Calculated properties

Q: What does r²SCAN give for Ru2LaGe2 (I4/mmm, #139)?
A: The intraband plasma frequency Ωp is 4.0 eV, the rms Fermi velocity √⟨v_F²⟩ is 0.55 ×10⁶ m/s, the Allen–Dynes logarithmically averaged phonon energy is 15 meV, the coupling-weighted RMS phonon energy is 19 meV, the Eliashberg function moment 2∫ω α²F(ω) dω is 88 meV² and the phonon energy at 50% of the integrated e-ph coupling strength λ is 13 meV.

Q: What does r²SCAN give for Al3IrCa2 (P6_3/mmc, #194)?
A: The plasma energy ħω_p along a is 3.4 eV and the c-axis plasma frequency is 3.2 eV.

Task: estimate the r²SCAN result for α-titanium aluminium carbide 312.
Answer: plasma energy ħω_p along a 3.9 eV and c-axis plasma frequency 1.6 eV

Task: estimate the r²SCAN result for Ti3InSe6 (R-3, #148).
Answer: intraband plasma frequency Ωp 2.1 eV, rms Fermi velocity √⟨v_F²⟩ 0.33 ×10⁶ m/s, Allen–Dynes logarithmically averaged phonon energy 13 meV, coupling-weighted RMS phonon energy 17 meV, Eliashberg function moment 2∫ω α²F(ω) dω 100 meV² and phonon energy at 50% of the integrated e-ph coupling strength λ 16 meV

Task: estimate the PBEsol + SOC result for RhRuTaMg (F-43m, #216).
Answer: intraband plasma frequency Ωp 1.8 eV, rms Fermi velocity √⟨v_F²⟩ 0.44 ×10⁶ m/s, sum of the spin-up and spin-down DOS at the Fermi energy 0.09 per eV per atom, total e–ph coupling constant 0.04, electron–phonon transport coupling constant λtr 0.04 and phonon energy ħω where cumulative λtr(ω) reaches λtr/2 20 meV

Task: estimate the r²SCAN result for InPd2La2 (P4/mbm, #127).
Answer: intraband plasma frequency Ωp 3.5 eV, rms Fermi velocity √⟨v_F²⟩ 0.40 ×10⁶ m/s, Allen–Dynes logarithmically averaged phonon energy 8.8 meV, coupling-weighted RMS phonon energy 10 meV, Eliashberg function moment 2∫ω α²F(ω) dω 62 meV² and phonon energy at 50% of the integrated e-ph coupling strength λ 9.1 meV

Q: What does PBEsol + SOC give for D03 Ta3W (Fm-3m)?
A: The intraband plasma frequency Ωp is 8.3 eV, the rms Fermi velocity √⟨v_F²⟩ is 0.66 ×10⁶ m/s, the sum of the spin-up and spin-down DOS at the Fermi energy is 1.03 per eV per atom, the total e–ph coupling constant is 0.59, the electron–phonon transport coupling constant λtr is 0.58 and the phonon energy ħω where cumulative λtr(ω) reaches λtr/2 is 16 meV.

Q: What does PBEsol + SOC give for ZrPtGa (P-62c)?
A: The intraband plasma frequency Ωp is 1.6 eV, the rms Fermi velocity √⟨v_F²⟩ is 0.22 ×10⁶ m/s, the Allen–Dynes logarithmically averaged phonon energy is 13 meV, the coupling-weighted RMS phonon energy is 15 meV, the Eliashberg function moment 2∫ω α²F(ω) dω is 81 meV² and the phonon energy at 50% of the integrated e-ph coupling strength λ is 13 meV.

Q: What does r²SCAN give for IrAl4Ge (I41/amd)?
A: The plasma energy ħω_p along a is 5.0 eV and the c-axis plasma frequency is 5.0 eV.

Q: What does PBEsol + SOC give for Ta5Se2 (I4/mmm, #139)?
A: The intraband plasma frequency Ωp is 3.6 eV, the rms Fermi velocity √⟨v_F²⟩ is 0.39 ×10⁶ m/s, the sum of the spin-up and spin-down DOS at the Fermi energy is 0.60 per eV per atom, the total e–ph coupling constant is 0.52, the electron–phonon transport coupling constant λtr is 0.46 and the phonon energy ħω where cumulative λtr(ω) reaches λtr/2 is 15 meV.

Q: What does r²SCAN give for Sc5As4S (Immm, #71)?
A: The plasma energy ħω_p along a is 3.5 eV, the ωp (E ∥ b) is 3.6 eV and the c-axis plasma frequency is 3.4 eV.

Q: What does r²SCAN give for CoNb4Si (P4/mcc, #124)?
A: The intraband plasma frequency Ωp is 2.7 eV, the rms Fermi velocity √⟨v_F²⟩ is 0.22 ×10⁶ m/s, the sum of the spin-up and spin-down DOS at the Fermi energy is 0.94 per eV per atom, the total e–ph coupling constant is 0.73, the electron–phonon transport coupling constant λtr is 0.74 and the phonon energy ħω where cumulative λtr(ω) reaches λtr/2 is 18 meV.